Computed values

an isolated pair of neutral Br and Os atoms (lowest electronic state found, head-on collision, by centre-of-mass energy) was studied in scalar-relativistic LDA (remark: not checked against measurements), where its classical turning point at 300 eV equals 0.923 angstrom, its classical turning point at 1000 eV equals 0.684 angstrom and its classical turning point at 3000 eV equals 0.506 angstrom.

Within r²SCAN+rVV10, HfI4 adsorbed on a full inhibitor layer of (dimethylamino)trimethylsilane (bound by SiMe3(NMe2) + H* → SiC3H9* + C2H7N; 2.8 per nm²) on amorphous SiO2 with 4.1 OH/nm² (1.45 nm² cell) (remark: one patch of a glass that a learned potential made; the slab has a lower form) is found to have a nearest-neighbour distance from the molecule's I to inhibitor H of 3.05 angstrom, a vertical position of the precursor's Hf atom relative to the topmost non-hydrogen atom of the unperturbed layer, positive above of 2.1 angstrom and a net Bader charge of the adsorbed molecule of 0.04 e.

A Zn atom (bonded to 5 O; to 4 O without the defect; 3.46 Å from the defect) at an O vacancy holding two H (charge +2; as one H on metal and a hydroxyl; the missing O was bonded to 1 In, 1 Ga and 2 Zn; nearest metals Ga at 1.8 Å, Zn at 2.1 Å, In at 2.3 Å, Zn at 2.5 Å and Zn at 3.3 Å) in amorphous phase of InGaZnO4 (270 K/ps quench) was studied in DFT-r2SCAN (remark: not checked against measurements; a learned potential made the glass; without the cell's charged background, about 0.2 eV higher per unit of positive charge; with the core hole its sign may differ), where its initial-state contribution to the Zn 1s binding energy shift from the average over Zn atoms in the defect-free film equals -0.31 eV and its initial-state ΔBE(Zn 1s) vs. the same atom without the defect equals -0.03 eV.

Within a mean-field microkinetic model on optB88-vdW//rev-vdW-DF2 (worse than guessing on published processes), the (EtCp)Rh(COD)/CH3CH2I/H2 thermal ALD process for Rh on Rh(111) (doses: 10 Pa for 2 s then 100 Pa for 10 s then 100 Pa for 10 s, with 5 s purges, cod: 1,5-cyclooctadiene) (remark: this model missed its lab check; the model has no sink for the precursor's carbon, so any that stays limits growth; no sign that the precursor is stable; the window has gaps) is found to have a maximum ALD window temperature in a 50–400 °C scan of 400 °C.

Within transition-state theory on r²SCAN+rVV10, the reaction C2H3O2* + H2O → AcOH + OH* at a full inhibitor layer of acetic acid (bound by AcOH + OH* → C2H3O2* + H2O; 4.1 per nm²) on amorphous TiO2 with 4.1 OH per nm² (1.46 nm² cell, gas at 10 Pa) (remark: this method missed its lab check on layers' densities and losses; one patch of a glass that a learned potential made) is found to have a log10(k_−1/s⁻¹) for the reverse step at 250 °C of 12.7, an E_a for desorption of the gaseous product (Arrhenius, 250 °C) of 1.27 eV, a log10 of the attempt frequency for desorption of the volatile product in s⁻¹ at 250 °C of 17.5, a log10 of the first-order rate constant for desorption of the gaseous product in s⁻¹ at 250 °C of 5.3 and a log10 γ (γ = reaction probability per collision) at 250 °C of -3.8.

Within r²SCAN+rVV10//rev-vdW-DF2, TaCl adsorbate on TaSi2(10-12), Si-terminated (remark: the same calculation in rev-vdW-DF2 missed its lab check) is found to have a formation energy E_f with respect to solid tantalum and gaseous HCl and H2 of -1.90 eV.

Within transition-state theory with Eckart tunneling on PW6B95-D3(BJ)//ωB97X-D3(BJ), the gas-phase ligand exchange Rh(Me-amd)(CO)2 + BH3 → RhH(CO)2 + BH2N(C(CH3)(NCH3))(CH3) (Me-amd: N,N'-dimethylacetamidinate) (remark: not checked against measurements; in ωB97M-V at 300 °C it's limited by collisions, so only an upper bound; overstated, as the saddle lies below the reactants; the pair may be trapped as a complex) is found to have a decadic logarithm of the reaction rate constant in cm³ per molecule per second at 100 °C in the high-pressure limit of -9.2, a decadic logarithm of the reaction rate constant in cm³ per molecule per second at 200 °C in the high-pressure limit of -9.2, a decadic logarithm of the reaction rate constant in cm³ per molecule per second at 300 °C in the high-pressure limit of -9.1 and a decadic logarithm of the reaction rate constant in cm³ per molecule per second at 400 °C in the high-pressure limit of -9.1.

Ni on La's site in hexagonal La2O3 in P-3m1 (in its lowest form at each charge) was studied in DFT-r2SCAN (remark: not checked against measurements), where its acceptor ionization energy (0/1-) equals 1.39 eV, its dε(0/-1)/dP, referenced to the VBM equals 4 meV/GPa and its pressure derivative of the (0/-1) level depth below the conduction-band minimum equals -2 meV/GPa.

the fragmentation of an isolated Co(CO)(NO)(PF3) molecule into Co(CO)(PF3)⁻ and NO upon electron attachment was studied in r²SCAN-D4//ωB97X-D3(BJ) (remark: not checked against measurements; a ground state's spin is unsure), where its E_th (thermochemical, 0 K) equals 1.48 eV.

Within DFT-r2SCAN, Zr_In at the (10-10) IDB* inversion domain boundary in indium nitride (InN) in P6_3mc, No. 186 (charge +1) (remark: not checked against measurements) is found to have a ΔE_seg (site adjacent to the fault plane, nearest position, negative = segregation favored) of 0.004 eV and a segregation energy at the lowest-energy site near the fault (negative = bound) of -0.127 eV.

When CoSi (P213) is measured, the work function is 4.87 eV (polycrystal). The (201) face of cobalt silicide (CoSi) in P2_13, No. 198 (outer planes as cut: Si/Si/Si/Co at depths of 0.0/0.4/0.6/0.8 Å) was studied in r²SCAN+rVV10//rev-vdW-DF2 (remark: not checked against measurements), where its work function equals 4.8 eV.

the elementary step cyclo[C(CH2CH3)(SiCl)CHCHCHCH]* → C5H4Et* + SiCl* on δ-Ni2Si(100) (Ni termination, cell axes b < a < c) was studied in rev-vdW-DF2 (remark: not checked against measurements), where its reaction energy E_rxn, non-interacting separate adsorbates equals -0.23 eV.